DFT results

orthorhombic Cu5Pt7 (Pmm2, no. 25) / MACE-MPA-0 (machine-learned potential) / bulk modulus: 204 GPa
hexagonal Ga3Pd2Ca3Ge (P-62m, no. 189) / PBEsol / bulk modulus: 65 GPa
CdInSbS (R3m) / MACE-MPA-0+D3(BJ) (machine-learned potential) / bulk modulus: 48 GPa
tetragonal NbZr3Hf2N6 (P4mm, no. 99) / PET-OMat-S (machine-learned potential) / bulk modulus: 254 GPa
rhombohedral Al2CoFe4 (R-3m, no. 166) / PBEsol / bulk modulus: 179 GPa
Fe3Al2B2 (Cmmm) / SevenNet-0 (machine-learned potential) / bulk modulus: 239 GPa
rhombohedral Hf5Sc3P8 (R-3m, no. 166) / HISS / bulk modulus: 139 GPa
trigonal Ga3Fe2 (P-3m1, no. 164) / PBEsol / bulk modulus: 123 GPa
Hg3STe2 (I-4m2) / PET-OMat-S (machine-learned potential) / bulk modulus: 36 GPa
rhombohedral GeSi3C (R-3m, no. 166) / PBEsol / bulk modulus: 98 GPa
monoclinic Zn2Si2PSb2As (C2, no. 5) / PET-MAD-S 1.6+D3(BJ) (machine-learned potential) / bulk modulus: 66 GPa
monoclinic Pb4Sn4Pd7 (Pm, no. 6) / PET-MAD-S 1.6 (machine-learned potential) / bulk modulus: 81 GPa
triclinic Ag2HPS4 (P1, no. 1) / PBEsol / bulk modulus: 32 GPa
Sr2ZnAl3 (Cm) / PET-OMat-S (machine-learned potential) / bulk modulus: 39 GPa
Mg8Ga2SnPb (I4/mmm) / PET-OMat-S (machine-learned potential) / bulk modulus: 41 GPa
WPt5 (Cmmm) / EAM (force field) / bulk modulus: 229 GPa
monoclinic PtNiCo3Fe3 (C2/m, no. 12) / HSE06 (remark: doubtful: it relaxed to a cell whose proportions differ from the given one's by over 8%) / bulk modulus: 156 GPa
hexagonal CuTi6Te2 (P-62m, no. 189) / SevenNet-0 (machine-learned potential) / bulk modulus: 117 GPa
tetragonal YLaBa8O10 (P4, no. 75) / SevenNet-0 (machine-learned potential) / bulk modulus: 59 GPa
Ag4CuZn5 (P4/mmm) / PBEsol / bulk modulus: 118 GPa
monoclinic Sc2Se3 (P2_1/m, no. 11) / PET-OMat-S (machine-learned potential) / bulk modulus: 39 GPa
tetragonal Al11Cu5 (P4mm, no. 99) / HSE06 / bulk modulus: 97 GPa
rhombohedral Zn2CdMgTe4 (R3m, no. 160) / PET-OMat-S (machine-learned potential) / bulk modulus: 37 GPa
MgCu2Zn4 (I4/mmm) / PET-OMat-S (machine-learned potential) / bulk modulus: 88 GPa